First-principles data

compound & case & functional & remark & result \\
\hline
CH3CH2CHC adsorbed on Al/Rh-terminated RhAl(110) & - & rev-vdW-DF2 & - & minimum adsorbate–surface C–Rh distance 2.07 Å; minimum adsorbate–surface C–Al distance 2.10 Å; r_max(C–C), adsorbate-internal bonds 1.53 Å \\
BF3 on rutile-phase SnO2(110) bearing 4.7 singly coordinated OH and 4.7 bridging OH per nm² & coverage 0.78 per nm², intact & rev-vdW-DF2//r2SCAN+rVV10 & not checked against measurements; depends on the slab's thickness; a bond of the surface opens & adsorption energy E_ads (negative = exothermic) -1.05 eV \\
surface reaction SiBr2I(a) → SiBrI(a) + Br(a) on the Si termination of hexagonal MoSi2(10-11) & - & rev-vdW-DF2 & this method missed its lab check; the surface itself rearranges & forward barrier Ea,fwd, referenced to the adsorbed reactant 0.32 eV \\
gas-phase dissociative ionization e⁻ + MoCpMe2 → MoMe2⁺ + Cp + 2 e⁻ & - & B2GP-PLYP-D3(BJ)//ωB97X-D3(BJ) & not checked against measurements; a ground state's spin is unsure & 0 K thermochemical threshold energy 10.83 eV \\